First-principles data

HISS run on LaNi4In6 in I-42m finished: calculated band-gap energy = 0.00 eV
r²SCAN run on LuPd2Si2 in I4/mmm, point defect V_Si (q = 0), 25-atom host supercell finished: mean outward displacement of first-shell atoms from the defect site = -0.064 Å, displacement d_max of the most displaced host atom = 0.173 Å
r²SCAN run on K2PtH4 in P42/mnm, (100) surface, 11.1 Å film finished: valence band maximum below the vacuum level = 4.93 eV
HISS run on Sb2AsS2 in C2/m, point defect In_Sb (3-fold site), 1/12 substitution finished: calculated width of the largest electronic gap close to E_F = 1.227 eV, calculated highest occupied to lowest unoccupied eigenvalue gap = 1.227 eV
r2SCAN+rVV10 run on Ag4CdGe2S7 in Cc, Pd substituting for Ag (site 4 of 4), 1 in 8 finished: total magnetic moment per cell = 1 μB, largest on-site spin moment = 0.491 μB
r²SCAN run on zinc-blende CdTe in F-43m, Fe substituting for Cd, 1 in 16 finished: total magnetic moment per cell = 3.999 μB, largest on-site spin moment = 3.397 μB
r²SCAN run on Mg6Si3Ge in Amm2 finished: heat of formation = -0.08 eV per atom
MACE-MPA-0 (machine-learned potential) run on Ru3CoNiAl5 in P4mm finished: Hill-averaged shear modulus G_H = 111.1 GPa, Hill-averaged Young's modulus = 276.9 GPa, C11 = 322.2 GPa, C12 = 118.0 GPa, C13 = 104.7 GPa, C33 = 335.9 GPa